Calculated properties

Calculations on hcp Cd with PW91 (remark: doubtful: the k-mesh, or the interpolation on it, may be too coarse) yield a density of states within about 0.2 eV of the Fermi level of 0.288 states/eV per atom, a mean Fermi velocity of 11.75 10⁵ m/s, a Drude plasma energy (mean over directions) of 8.216 eV, a Drude plasma energy (in the basal plane) of 7.702 eV, a Drude plasma energy (along c) of 9.159 eV and a resistivity times mean free path, ρλ (mean over directions) of 10.48 10⁻¹⁶ Ω m².
With DFT (PBEsol), we obtain for fluorite-type PtSn2 (Fm-3m, no. 225) a density of states within about 0.2 eV of the Fermi level of 0.338 states/eV per atom, a mean Fermi velocity of 9.043 10⁵ m/s, a shear modulus (Hill average) of 27.15 GPa, a Young's modulus (Hill average) of 75.15 GPa, an elastic constant C11 of 151.8 GPa and an elastic constant C12 of 85.64 GPa.
With r2SCAN meta-GGA, we obtain for tetragonal YC2 (I4/mmm, no. 139) (+1.5% shear strain between [001] and [100]) a density of states within about 0.2 eV of the Fermi level of 0.241 states/eV per atom, a mean Fermi velocity of 9.726 10⁵ m/s, a Drude plasma energy (mean over directions) of 7.126 eV and a resistivity times mean free path, ρλ (mean over directions) of 10.40 10⁻¹⁶ Ω m².
With SCAN, we obtain for rock salt CdO a density of states within about 0.2 eV of the Fermi level of 0.014 states/eV per atom.